DFT results

tetragonal VNi₄Pt₄ [I4/mmm] by r²SCAN => average vanadium spin moment with its induced spin polarisation included 2.48 μB
tetragonal Cu₂MgTiS₄ [I4̄2m] by r²SCAN => electron effective mass for density of states calculations 1.0 m₀, effective density of states at the conduction band edge at 300 K 2.6e+19 cm⁻³, energy separation to the next conduction band 0.29 eV, hole mass 1.9 m₀, hole density-of-states effective mass 3.0 m₀, effective density of states in the valence band at 300 K 1.3e+20 cm⁻³
rhombohedral CaCu₄Sb₂ [R3̄m] by r²SCAN => ρλ along the worst axis 27.7 ×10⁻¹⁶ Ω m²
tetragonal Y₄PdAg₃ [P4/mmm] by r²SCAN => N(EF) 0.62 per eV per atom